Calculated properties

LAK on r2SCAN geometries run on amorphous InGaZnO4 cooled from the melt at 3 K/ps, Zn atom (bonded to 4 O and 1 H; to 4 O without the defect; 1.69 Å from the defect) at interstitial H (charge -1; as H on metal; nearest metals Zn at 1.6 Å, Zn at 1.7 Å, Ga at 2.7 Å, In at 2.9 Å and In at 3.3 Å) (remark: such values missed their lab check; a learned potential made the glass; usually not the lowest form at this charge) finished: ⁶⁷Zn quadrupolar coupling constant C_Q = 19.9 MHz
LAK on r2SCAN geometries run on amorphous InGaZnO_x (In/Ga/Zn molar ratio 4/2/3), Zn atom (bonded to 5 O; to 4 O without the defect; 3.79 Å from the defect) at an O vacancy holding one H (charge -1; as H on metal; the missing O was bonded to 1 In, 1 Ga and 1 Zn; nearest metals Zn at 1.8 Å, In at 1.8 Å, In at 2.8 Å, In at 2.9 Å and Ga at 3.1 Å) (remark: such values missed their lab check; a learned potential made the glass; metals trap two of the electrons, and in HSE06 such forms are almost never as stable as charge +1) finished: ⁶⁷Zn quadrupolar coupling constant C_Q = 14.4 MHz